Simulation summary

compound, symmetry, case, method, electron affinity [eV]
Mg3Nb2O8, C2/m, "(110) surface, ending in half a plane of Mg over O, O, Mg and Nb, from the bulk band edges", r²SCAN, 1.44
V2AuS4(031) surface, "Imm2, no. 44", "V termination above S and Au, from the bulk band edges", r²SCAN, 5.06
KFe3(SeO4)2(OH)6, R-3m, "(01-12) surface, ending in O over 3 O, from the bulk band edges", r2SCAN+U, 5.47
NiMg7O8(100) surface, "P4/mmm, no. 123", "Mg4O4 termination above Mg3NiO4, from the bulk band edges", r2SCAN+U, 0.97
SnAg2TeS2(010) surface, "Imm2, no. 44", "Ag termination above S, from the bulk band edges", HSE06, 4.74
Ba4TiP4, P-43n, "(100) surface, ending in 2 Ba over 2 P (out of Ba4P2), Ti, Ba4P2, 2 Ba, 2 P, 4 P, 2 Ba, 3 Ti, 2 Ba and 6 P, from the bulk band edges", r2SCAN+rVV10, 1.13
tetragonal CsAuI3 perovskite, I4/mmm, "(101) surface, ending in half a plane of Au over I, from the bulk band edges", HSE06, 5.15
CoLa2Ba2Te2O12(01-15) surface, "R-3, no. 148", "O (out of TeO3) termination above LaO2, Ba, O, TeO2 (out of TeO3), Co, TeO3, O, Ba, LaO2, LaO2, Ba, O, TeO3 and Co, from the bulk band edges", r2SCAN+U, 2.35